Calculated properties

Mg₂CdTe₃ in Cc, monoclinic, neutral V_{Mg}, in the magnesium-rich limit by r2SCAN meta-GGA -> formation energy 4.25 eV
TaFeSi₂ in Immm, orthorhombic, neutral V_{Ta}, in the tantalum-rich limit by r2SCAN meta-GGA -> formation energy 2.34 eV
ScRuIn in I4mm by r2SCAN meta-GGA -> shear modulus 68 GPa, Young's modulus 174 GPa
(112̄0) Fe₅Co₄Ge surface in R3̄m, rhombohedral by r2SCAN meta-GGA -> work function 4.81 eV
Cs₂HgSiTe₄ in I4̄2m, tetragonal by HSE06 hybrid DFT -> theoretical band gap 1.65 eV
InSbS in C2/m by G0W0 with spin-orbit coupling -> theoretical band gap 1.59 eV
TiV₂O₇ in Pa3̄, cubic by r2SCAN meta-GGA -> formation energy -2.75 eV/atom
Ti₄MoC₄ in I4/m, tetragonal, Oᵢ by r2SCAN meta-GGA -> volume that one added O atom takes up -0.4 Å³, change of the cell's net moment with one O atom added 1.44 μB
BiO₂ in C2/c, monoclinic, ISPIN = 1 by HSE06 hybrid DFT -> theoretical least direct gap 2.35 eV, density 8.95 g/cm³; vs expt.: BiO2 (monoclinic, C2/c): optical gap = 2.0 eV (powder, UV-Vis diffuse reflectance)
Ga7AlP8 in F-43m, (331) surface by r2SCAN meta-GGA (remark: may be polar) -> surface energy 1.20 J/m2
MgHfN₂ in I4₁/amd, tetragonal by r2SCAN meta-GGA -> density 8.59 g/cm³, energy above competing phases -158 meV/atom, cohesive energy 6.09 eV/atom
Pd₂AuSn₂ in P3m1, trigonal by r2SCAN meta-GGA -> formation energy -0.36 eV/atom
LaMgPd in P6̄2m, hexagonal by DFT (PBEsol) -> net magnetic moment 0.00 μB/atom
Zr5Sn4 in P63/mcm by r2SCAN meta-GGA -> volume 22.4 Å³/atom
La₃GaO₆ in Cmc2₁, orthorhombic by r2SCAN meta-GGA -> volume 15.8 Å³/atom
(101̄2) SrAuP surface in P6₃/mmc, hexagonal by r2SCAN meta-GGA -> adsorption energy of whole CH4 in r2SCAN -0.18 eV